Calculated properties

| Formula | Symmetry | System | Method | max. d_eff (phase-matched, λ = 2090 nm) [pm/V] | Phase-matched figure of merit d_eff²/n³ at 2090 nm [pm²/V²] | Kurtz–Perry effective NLO coefficient dKP at a fundamental wavelength of 2090 nm [pm/V] | Maximum SHG coefficient d for parallel pump and harmonic polarizations at 2090 nm [pm/V] |
|---|---|---|---|---|---|---|---|
| AgAlSiTe4 | I-4 | wavelength: 2090 | at 2090 nm, r2SCAN carried to HSE06's gap by Miller's rule | 0.00 | 0.00 | 53.72 | 73.40 |
| ScAlCO | P6_3mc | wavelength: 2090 | at 2090 nm, r2SCAN carried to HSE06's gap by Miller's rule | 5.24 | 1.55 | 12.27 | 21.37 |